| Compound | Space group | Case | Theory | Remark | Interatomic distance of the most elongated Pt-Al neighbor pair at 22.5% strain in tension [Å] |
|---|---|---|---|---|---|
| platinum dialuminide | Fm-3m, No. 225 | C1 (fluorite) structure, fully relaxed tensile deformation in the [110] direction | r²SCAN | past the peak, where the crystal may have given way; past the first instability in r2SCAN | 2.875 |